Calculated properties

| Crystal | Symmetry | Case | Theory | Remark | Result |
|---|---|---|---|---|---|
| reaction Pt(CH2CHCH2)2(g) + SiH3CH3(g) → PtSi(s) + CH3CHCH2(g) + C2H4(g) + C2H2(g) + 2 H2(g) | - | - | r2SCAN+rVV10//rev-vdW-DF2 | this method missed its lab check, putting depositions too far uphill | ΔE_elec of reaction 0.52 eV; reaction Gibbs energy at 200 °C with all gaseous species at partial pressures of 1 bar -1.73 eV; reaction Gibbs energy at 300 °C with all gaseous species at partial pressures of 1 bar -2.15 eV; reaction Gibbs energy at 400 °C with all gaseous species at partial pressures of 1 bar -2.56 eV |
| monolayer ZrS2 on monolayer GaSe in antiparallel AbbA CbA stacking | - | stacking listed bottom to top, anions in uppercase, layers strained to a common in-plane lattice constant | r2SCAN+rVV10 | not checked against measurements | VBM relative to the vacuum level above (at 0.17 of the way from Γ to K) -6.065 eV; share of the VBM partial charge density in layer 1 from the bottom 90 %; share of the VBM partial charge density in layer 2 from the bottom 10 %; E_C(M) − E_vac,top -5.250 eV; layer-resolved CBM weight (layer 1, numbered bottom to top) 1 %; layer-resolved CBM weight (layer 2, numbered bottom to top) 99 % |
| adsorbed Al(N(CH3)2)Br2 on the Al-terminated (110) facet of Al3Ti | - | - | rev-vdW-DF2 | this method missed its lab check on binding energies | free energy of adsorption with harmonic vibrational contributions at 200 °C and 10 Pa -1.12 eV; free energy of adsorption with harmonic vibrational contributions at 300 °C and 10 Pa -0.83 eV; free energy of adsorption with harmonic vibrational contributions at 400 °C and 10 Pa -0.54 eV |
| amorphous phase of In-Ga-Zn-O with 1:3:2 cation stoichiometry | - | O atom (neighbours Ga at 1.81 Å (which has 4 O), Ga at 1.82 Å (3 O); 3.04 Å from the defect) at an O vacancy holding one H (charge 0; as H on metal; the missing O was bonded to 1 Ga and 3 Zn; nearest metals Zn at 1.4 Å, Ga at 1.8 Å, Ga at 3.2 Å, Zn at 3.4 Å and Ga at 3.6 Å) | LAK on r2SCAN geometries | a learned potential made the glass; this form is never the stable one in HSE06 | integrated s spin density within the atom's PAW sphere 0.002 electrons; on-site p spin magnetisation within the PAW radius 0.052 electrons |
| clean TiN(100) | - | surface Ti atom (bonded to 5 N, and to C of the adsorbate; 0.1 Å above the adsorbate-free surface's top heavy atom) beside intact adsorbed pyridine, surface coverage 0.86 nm⁻² | PBEsol ΔSCF on r2SCAN+rVV10 geometries | its lab check passed, but had no case like this | Ti 2p3/2 core-level shift with respect to the substrate line 0.17 eV |
| a-SiO2 on a-InGaZnO4 | - | mean line of the regular O atoms inside the amorphous InGaZnO4 in a stack | r2SCAN ΔSCF on HSE06 geometries | one small model of the interface | E_CL(O 1s) − E_VBM(a-InGaZnO4) on a binding-energy scale calibrated to one measured line 528.65 eV |
| beta-N4Si3 | - | substitutional beryllium impurity at the silicon site (Be_Si), -2 charge state, 1 × 10²⁰ defects per cm³, excluding scattering by free carriers, isotropic average | HSE06 (partly with r2SCAN force constants) + T-matrix and Boltzmann transport | the same calculation in r2SCAN missed its lab check on dopants that give free carriers; the defect's scattering is probably a little low; the change in the bonds probably reaches beyond the atoms calculated; this method makes the pure crystal's conductivity far too high; a defect's relative effect may be much too large | reduction in lattice thermal conductivity at 300 K 22 % |
| the reaction Co(tmeda)Cl2* + H* → Co(tmeda)Cl* + HCl* on Si-terminated CoSi2(111) | - | tmeda: tetramethylethylenediamine | rev-vdW-DF2 | this method puts whole depositions too far uphill | ΔE_r (each adsorbed species calculated separately) 0.11 eV |
| Ca3AuN | Pm-3m | r2SCAN structure | LAK + Boltzmann transport with a constant relaxation time | the same calculation in r2SCAN missed its lab check on Hall coefficients for a constant mean free path; the mean Hall coefficient's sign depends on the scattering that is assumed | ordinary Hall coefficient R_0 in the weak-field limit at 295 K (negative for electron-like carriers) 0.502 ×10⁻¹⁰ m³/C |
| cubic Ge | Fd-3m | (111) coherent twin boundary, 3% out-of-plane tensile strain, with work against the resulting constant stress counted in the energy | HSE06 on r2SCAN geometries | not checked against measurements | planar fault energy 26.4 mJ/m² |
| amorphous In-Zn oxide (In:Zn = 2:1) | - | Zn atom (bonded to 4 O; 3.62 Å from the defect) at interstitial H (charge +1; as a hydroxyl; nearest metals In at 2.4 Å, In at 2.7 Å, In at 2.8 Å, In at 2.9 Å and In at 3.3 Å) | HSE06 on r2SCAN geometries | such values missed their lab check; a learned potential made the glass | ⁶⁷Zn NQCC (C_Q) 21.5 MHz |
| a-Si4O5N2 | - | reaction Si-N + H2O → Si-OH + H-N of one molecule with one Si-N bond, a single 1.73 Å bond taken as typical, Si under attack has 2 Si–O and 2 Si–N bonds, leaving N bridges 3 Si with angles of 107° and 129° to the attacked bond | r2SCAN on r2SCAN+rVV10 geometries | the same calculation in r2SCAN+rVV10 missed its lab check on reaction energies; a learned potential made the glass; the attacked bond doesn't fully break | energy of the product minus that of the free molecule plus the empty glass 0.98 eV |
| hydrogenated amorphous silicon carbonitride (SiCN:H) with 39% H (modelled as Si36N22C28H54) | - | one Cl2 molecule, at one cell's lowest site, centred 1.72 Å from the nearest atom of the undisturbed glass, closest contact Cl to N 2.32 Å | r2SCAN+rVV10 | not checked against measurements; the glass is a bond-switching model; for the intact gas, which may also react with the glass | E(host + dissolved gas) − E(host) − E(free gas) -0.47 eV; zero-point vibrational energy (ZPVE) correction to the solution energy 0.03 eV |
| nitrogen replacing one host atom in the outermost plane of the tungsten (100) surface | - | off-site relaxation of N | RPBE on rescaled rev-vdW-DF2 geometries | the same calculation in rev-vdW-DF2 missed its lab check on pure metals; metastable, as the impurity lies over 1 eV lower away from the site | substitution energy E_sub with NH3 gas minus 3/2 H2 as the N reservoir and solid W as the W reservoir 0.16 eV; solute segregation energy (zero at the corresponding site 4.6 Å deep, negative where this site is more stable) -3.13 eV |
| Mg+Si co-substituted rocksalt AlN (cation-site fractions: 4.17% Mg, 4.17% Si) | - | no applied stress, one SQS realization with cell contents Al44Mg2Si2N48 | r2SCAN+rVV10 | - | volume per cation 16.46 Å^3 |
| amorphous SiO2 with 4.1 OH/nm² | - | reaction C2H5O* + H2 → EtOH + H* at a full inhibitor layer of ethanol (bound by EtOH + OH* → C2H5O* + H2O; 3.4 per nm²), 1.45 nm² periodic slab, gas held at 10 Pa | transition-state theory on HSE06-D3(BJ)//r2SCAN+rVV10 | r2SCAN+rVV10 missed its lab check on layers' densities and losses; one patch of a glass that a learned potential made; the saddle covers only part of the step; the slab has a lower form | Arrhenius activation energy referenced to the adsorbed state at 250 °C 2.23 eV; log10 of the surface reaction rate constant relative to the adsorbed state, k in s⁻¹, T = 250 °C -11.4; log10(k_rev/s⁻¹) at 250 °C -0.2; log10 of the reactive sticking coefficient at 250 °C -23.4 |
| gas-phase dissociation MoCp⁻ → Mo + Cp⁻ | - | - | ωB97M-V//ωB97X-D3(BJ) | not checked against measurements | energy of dissociation at 0 K 1.54 eV |
| substitutional nitrogen impurity (N_O) in an amorphous oxide of In and Ga in the atomic ratio 1:5 | - | O site with initial bond lengths O–Ga 1.91, 2.06, 2.07 Å and O–In 2.33 Å, Fermi level at the CBM, chemical potentials from ½N2 and ½O2 | HSE06 (relaxed in HSE06) | a learned potential made the glass; not checked against measurements, and a related check on crystals missed; one site in one model | ΔE_f (charge +1) 6.34 eV; ΔE_f (charge 0) 4.94 eV; ΔE_f (charge -1) 3.01 eV |
| hexagonal Pd2Si | P-62m | suspended (0001)-oriented film, 0.9 nm in thickness,, film of 5 atomic layers at 300 K, two Pd/Si surface layers, each 1.75 Å from the adjacent Pd/Si layer as cleaved, current flow parallel to [11-20] | PBEsol + non-self-consistent spin-orbit coupling on rescaled r2SCAN geometries | not checked against measurements | ballistic electrical conductance per unit transverse length 3.68 G₀/nm; G_ballistic/A 0.321 ×10¹⁵ S/m²; area-normalized ballistic conductance relative to bulk 0.917; conductivity normalised by its bulk value at the same constant τ 0.917 |
| cementite-type CCo3 | - | - | rev-vdW-DF2 | - | mean atomic volume 9 A^3/atom |
| AlN(10-10), with one NH2 on each top Al and one H on each top N | - | band of the less bonded N-H stretch of hydrogen-bonded NH2 bonded to Al (one mode per cell) at the reacting site after the step N-H* + SiMe3(NMe2) → N-SiMe3* + HNMe2, 0.9 nm² cell | rev-vdW-DF2 | not checked against measurements; the product may have lower forms | IR intensity per cell from the dynamic dipole normal to the surface 6.5 km/mol |
| amorphous phase of In-Ga-Zn-O with 1:1:4 cation stoichiometry | - | O atom (of a hydroxyl; neighbours Zn at 2.06 Å (which has 5 O), In at 2.12 Å (6 O); H at 0.971 Å; 0.97 Å from the defect) at interstitial H (charge -1; as a hydroxyl; nearest metals In at 2.4 Å, Zn at 2.5 Å, In at 2.6 Å, Zn at 2.6 Å and Ga at 3.5 Å) | HSE06 ΔSCF on r2SCAN geometries | a learned potential made the glass; it may ionize in a larger cell; metals trap two of the electrons, and in HSE06 such forms are almost never as stable as charge +1; without the cell's charged background, about 0.2 eV higher per unit of positive charge | core-electron binding energy shift ΔCEBE of O 1s from the O mean in the defect-free film 0.18 eV |
| a-InZnO (In:Zn = 1:2) | - | Zn atom (neighbours O at 1.91, 2.00, 2.10 and 2.11 Å; H at 1.80 Å; nearest metal In at 3.05 Å; 1.8 Å from the defect) at interstitial H (charge 0; as H on metal; nearest metals Zn at 1.7 Å, Zn at 1.8 Å, Zn at 2.5 Å, Zn at 3.1 Å and In at 3.3 Å) | HSE06 on r2SCAN geometries | a learned potential made the glass; the structure isn't a minimum in HSE06; this form is never the stable one in HSE06 | integrated s spin density within the atom's PAW sphere -0.014 electrons; on-site p spin magnetisation within the PAW radius -0.010 electrons; d-orbital spin population in the atom's PAW sphere 0.070 electrons |
| splitting of a free MoH2Cl molecule into neutral MoHCl and H fragments | - | - | CCSD(T)//ωB97X-D3(BJ) | not checked against measurements | ΔE_diss(0 K) 2.45 eV |
| baddeleyite-type HfO2 | - | substitutional selenium impurity at the oxygen site (Se_O), 4-fold Hf-coordinated O site, mean distance 2.20 Å, total magnetic moment 1 μB for q = +5 and 0 μB for q = +4 | HSE | it has rearranged away from the named sites; one charge is never the lowest (negative U); an unsure charge correction; such values missed their lab check | emission FWHM at 0 K for electron capture in charge state +5 0.49 eV |
| cyclo[C(CHCH)CHCHCHCHCH]_ad + O_ad → cyclo[C(CCH)CHCHCHCHCH]_ad + OH_ad on the (110) surface of Mo | - | - | optB88-vdW//rev-vdW-DF2 | not checked against measurements | ΔE_r (each adsorbed species calculated separately) 0.55 eV |
| amorphous phase of In-Ga-Zn-O with 2:3:1 cation stoichiometry | - | In atom (neighbours O at 2.08, 2.09, 2.14 and 2.31 Å; H at 2.07 Å; nearest metal Ga at 2.95 Å; 1.93 Å from the defect) at an O vacancy holding one H (charge 0; as H on metal; the missing O was bonded to 1 In and 2 Ga; nearest metals Ga at 1.9 Å, In at 1.9 Å, Ga at 2.1 Å, Ga at 3.1 Å and Ga at 3.6 Å) | LAK on r2SCAN geometries | not checked against measurements; a learned potential made the glass; the isotropic part lacks core polarization; this form is never the stable one in HSE06 | isotropic hyperfine interaction with the indium-115 nucleus 1193 MHz; weakest principal hyperfine coupling to the indium-115 nucleus 1152 MHz; intermediate-magnitude principal value of the ¹¹⁵In hyperfine tensor 1158 MHz; principal hyperfine parameter A_ii of ¹¹⁵In (largest in magnitude) 1269 MHz |
| threefold-coordinated Ga atom with one dangling bond and three N neighbours, near the interface between SiO2 and the polar faces of Al0.25Ga0.75N | - | 0.6 Å into the Al0.25Ga0.75N from interface 1, the metal face, (0001), of Al0.25Ga0.75N against SiO2, total charge +1, reaction: Ga-H + H on an anion → bare Ga + H2 | HISS | one path at one site in one model; the reactants have a lower arrangement; not checked against measurements | forward barrier height 0.46 eV; reaction energy ΔE_r (E_FS − E_IS) 0.30 eV |
| the reaction Sc(CH3CH(CH2)CH3)Cp2* → ScCp2* + CH3CH(CH2)CH3* on Al/Sc-terminated Al3Sc(111) | - | - | RPBE//rev-vdW-DF2 | this method puts whole depositions too far uphill; a pose with a barely broken bond is lower | ΔE_r (each adsorbed species calculated separately) -0.58 eV |
| amorphous phase of In-Ga-Zn-O with 5:1:6 cation stoichiometry | - | O atom (of a hydroxyl; neighbours Zn at 2.02 Å (which has 4 O), In at 2.13 Å (5 O), In at 2.52 Å (6 O); H at 1.014 Å; 1.01 Å from the defect) at interstitial H (charge +1; as a hydroxyl; nearest metals Zn at 2.5 Å, In at 2.5 Å, Ga at 2.6 Å, Zn at 2.7 Å and Zn at 3.0 Å), 1 eV line broadening, absolute energy scale set by the measured peak of ZnO | r2SCAN with a full core hole | not checked against measurements; a learned potential made the glass; includes a lasting rearrangement of the glass | oxygen K-edge photoabsorption cross section at peak 1 of 2 0.58 Mb; O K-edge XAS intensity at the top of peak 2 of 2 (as a cross section) 1.49 Mb |
| rutile TiO2 with 1 Ti replaced by Be and 1 oxygen vacancy in a supercell of 12 formula units | - | lowest-energy arrangement identified, zero stress, space group P1, ideal rutile cell setting with a ≤ b | GGA-PBEsol | the same calculation in r2SCAN+rVV10 missed its lab check; the cell is polar, so this may be a frozen ferroelectric's response; undoped rutile TiO2 comes out much too soft | wavenumber of the soft transverse optical phonon polarised along a 79 cm⁻¹; soft TO mode frequency for E ∥ b 82 cm⁻¹; ω_soft (E ∥ c) 33 cm⁻¹; relative weight of the soft mode in the phonon part of the permittivity (E ∥ a) 0.27; relative weight of the soft mode in the phonon part of the permittivity (E ∥ b) 0.25; fraction of the c-axis ionic permittivity due to the soft mode 0.29 |
| C on S's site in free-standing monolayer 1T-SnS2 | - | - | HSE | the same atoms are lower as another defect; such values missed their lab check | (0/+) donor level above the valence band 1.61 eV; (0/+) donor level below the conduction band 0.91 eV; defect level ε(+1/0) with respect to the vacuum level -5.83 eV |